Simulation summary

Calculations on Ni7Sn [No. 225] with r²SCAN yield an unscreened Drude plasma energy of 3.90 eV, a ħω of the lowest plasmon of 16.10 eV, a plasmonic quality factor −ε_1/ε_2 at 633 nm of 0.44, a total solar absorptance of an opaque surface of 31 %, a T_vis of a 10 nm film of 24 % and an average imaginary part of the interband relative permittivity (800–2500 nm) of 63.
With r²SCAN+rVV10, we obtain for neodymium antimonide [No. 123] an unscreened Drude plasma energy of 4.00 eV, a minimum unscreened ħω_p over polarizations of 2.72 eV, a ħω of the lowest plasmon of 14.59 eV, a total solar absorptance of an opaque surface of 48 %, a T_vis of a 10 nm film of 25 % and a width of the photon-energy range with hyperbolic dispersion of 0.12 eV.
With r²SCAN, we obtain for HfZrNi [No. 46] an unscreened Drude plasma energy of 2.44 eV, a minimum unscreened ħω_p over polarizations of 2.37 eV, a ħω of the lowest plasmon of 16.32 eV, a plasmonic quality factor −ε_1/ε_2 at 633 nm of 0.34, a total solar absorptance of an opaque surface of 34 % and a T_vis of a 10 nm film of 22 %.
With r²SCAN, we obtain for NbFe2B4 [Immm] an unscreened Drude plasma energy of 3.14 eV, a ħω of the lowest plasmon of 23.85 eV, a total solar absorptance of an opaque surface of 45 %, a T_vis of a 10 nm film of 21 % and an average imaginary part of the interband relative permittivity (800–2500 nm) of 36.
Calculations on Y4Rh3Zn [No. 47] with r²SCAN yield an unscreened Drude plasma energy of 4.48 eV, a minimum unscreened ħω_p over polarizations of 4.07 eV, a ħω of the lowest plasmon of 11.29 eV, a plasmonic quality factor −ε_1/ε_2 at 633 nm of 0.60, a total solar absorptance of an opaque surface of 40 % and a T_vis of a 10 nm film of 44 %.
With r²SCAN, we obtain for Rb2GdF6 [P-62m] an unscreened Drude plasma energy of 0.71 eV, a minimum unscreened ħω_p over polarizations of 0.31 eV, a ħω of the lowest plasmon of 0.89 eV, a width of the transparent window on the high-energy side of the plasmon of 0.01 eV, a total solar absorptance of an opaque surface of 89 % and a T_vis of a 10 nm film of 99 %.
Calculations on Mg3Ag6Ga2 [No. 12] with r²SCAN yield an unscreened Drude plasma energy of 5.68 eV, a minimum unscreened ħω_p over polarizations of 5.51 eV, a ħω of the lowest plasmon of 9.36 eV, a plasmonic quality factor −ε_1/ε_2 at 633 nm of 0.77, a total solar absorptance of an opaque surface of 25 % and a T_vis of a 10 nm film of 19 %.
With r²SCAN, we obtain for Sc2Ga2Al [No. 43] an unscreened Drude plasma energy of 3.27 eV, a minimum unscreened ħω_p over polarizations of 2.38 eV, a ħω of the lowest plasmon of 14.49 eV, a plasmonic quality factor −ε_1/ε_2 at 633 nm of 0.29, a total solar absorptance of an opaque surface of 41 % and a T_vis of a 10 nm film of 31 %.